Calculated properties

## RbSbCl6 (C2/c)
r2SCAN results
ΔHf: -1.29 eV atom⁻¹

## NaPdSb (Cmcm)
r2SCAN results
ρ_calc: 6.18 g/cm3
density of states at the Fermi energy: 0.06 per eV per atom

## CaC6 (R-3m)
r2SCAN results
r2SCAN resistivity of a square wire of width 8 nm at 300 K: 22.7 μΩ·cm

## Cs2SnSbAs (C2/m)
HSE06 results
computed band-gap energy: 1.40 eV

## KBaSb (P6_3/mmc)
r²SCAN+rVV10 results
computed lowest direct bandgap: 0.94 eV

## BaCaAl2Si2 (P-6m2)
linear response in PBEsol results
EPC constant λ: 0.47

## LiOCN (R3m)
rev-vdW-DF2 results
ρ_calc: 1.88 g/cm3
signed distance to the hull of all other phases (positive above): 107 meV atom⁻¹

## CrB-type SrGe
r2SCAN results
minimum plasma energy ħω_p over all directions: 1.50 eV
largest plasma energy ħω_p along any direction: 3.38 eV
root-mean-square band velocity at EF: 5.27 10⁵ m/s
ρλ figure of merit: 41.7 10⁻¹⁶ Ω m²
ρ × λ (best axis): 26.0 10⁻¹⁶ Ω m²
ρλ along the worst axis: 94.3 10⁻¹⁶ Ω m²

## MnF2 (Fm-3m)
r2SCAN results
total magnetic moment per atom: 0.00 μB/atom

## RbFeCoH6 (P3m1)
r2SCAN results
remark: the magnetic order is undecided
total magnetic moment per atom: 0.00 μB/atom

## Cs2Mo3O9(TeO3) (P6_3)
r2SCAN results
ε∞: 4.12
lowest Γ-point optical vibrational wavenumber: 28 cm⁻¹
highest zone-centre phonon wavenumber with the longitudinal-optical (LO) correction: 947 cm⁻¹
mean infrared-active phonon frequency: 96 cm⁻¹

## Al4Sb2O9 (P321)
r2SCAN results
ρ_calc: 4.33 g/cm3
signed distance to the hull of all other phases (positive above): 13 meV atom⁻¹
energy of cohesion: 5.68 eV atom⁻¹